Formula & Symmetry & System & Functional & Result \\
\hline
Mg5InGa2 & C222 & - & PBEsol & average volume per atom 21 Å^3/atom \\
InGaSb2 & C222 & substitutional mercury on the indium site (Hg_In), 1/8 substitution & PBEsol & DOS within ~0.4 eV of EF 0.396 states/eV per atom \\
Ta2NiS4 & P-3m1 & 2D slab, 1L & HSE06+D3(BJ) & total magnetic moment per atom 0.2 μ_B/atom \\
Pt3AuZn2 & P4/mmm & (110) surface, 6.0 Å film & PBEsol & work function φ 5.2 eV \\